an orthorhombic (Pca2_1) Hf0.5Zr0.5O2(001) ferroelectric capacitor with N-terminated VN(111) electrodes at zero bias (8 cation planes thick, ordered alloy, rock-salt VN strained to fit the film, abrupt single-domain model, polarization counted from cubic fluorite, at the interface that the polarization points toward) was studied in r²SCAN+rVV10 (remark: not checked against measurements; an electrode reconstructed; the film reconstructed here), where its 2D density of O(film)···V(electrode) close contacts equals 5.0 per nm², its minimum d(O–V) across the interface (film O, electrode V) equals 1.92 Å, its interatomic distance averaged over O(film)···V(electrode) contacts equals 2.03 Å, its 2D density of Hf(film)···N(electrode) close contacts equals 5.0 per nm², its minimum d(Hf–N) across the interface (film Hf, electrode N) equals 2.16 Å and its interatomic distance averaged over Hf(film)···N(electrode) contacts equals 2.26 Å.

a shorted capacitor of tetragonal (P4mm) BaTiO3 (001) between V(001) electrodes (17 cation planes thick, ending in TiO2, bcc V strained to fit the film, abrupt single-domain model, at the interface that the polarization points toward) was studied in r²SCAN+rVV10 (remark: not checked against measurements; the electrode is strained by up to 5.9%), where its 2D density of O(film)···V(electrode) close contacts equals 12.7 per nm², its minimum d(O–V) across the interface (film O, electrode V) equals 1.93 Å, its interatomic distance averaged over O(film)···V(electrode) contacts equals 1.93 Å, its 2D density of Ti(film)···V(electrode) close contacts equals 31.8 per nm², its minimum d(Ti–V) across the interface (film Ti, electrode V) equals 2.77 Å and its interatomic distance averaged over Ti(film)···V(electrode) contacts equals 2.89 Å.

a short-circuited VN(001)/KNbO3(001)/VN(001) heterostructure with KNbO3 in the tetragonal P4mm phase (17 cation planes thick, ending in NbO2, rock-salt VN strained to fit the film, abrupt single-domain model, at the interface that the polarization points away from) was studied in r²SCAN+rVV10 (remark: not checked against measurements), where its 2D density of O(film)···V(electrode) close contacts equals 12.7 per nm², its minimum d(O–V) across the interface (film O, electrode V) equals 2.16 Å, its interatomic distance averaged over O(film)···V(electrode) contacts equals 2.16 Å, its 2D density of Nb(film)···N(electrode) close contacts equals 6.3 per nm², its minimum d(Nb–N) across the interface (film Nb, electrode N) equals 2.24 Å and its interatomic distance averaged over Nb(film)···N(electrode) contacts equals 2.24 Å.

Within r²SCAN+rVV10, a shorted capacitor of polar (Pca21) ZrO2 (001) between VO2-ended SrVO3(001) electrodes (8 cation planes thick, cubic perovskite SrVO3 strained to fit the film, abrupt single-domain model, polarization counted from cubic fluorite, at the interface that the polarization points away from) (remark: not checked against measurements; the electrode is strained by up to 6.3%; an electrode reconstructed) is found to have a 2D density of O(film)···V(electrode) close contacts of 15.0 per nm², a minimum d(O–V) across the interface (film O, electrode V) of 2.00 Å, an interatomic distance averaged over O(film)···V(electrode) contacts of 2.04 Å, a 2D density of Zr(film)···O(electrode) close contacts of 7.5 per nm², a minimum d(Zr–O) across the interface (film Zr, electrode O) of 2.20 Å and an interatomic distance averaged over Zr(film)···O(electrode) contacts of 2.20 Å.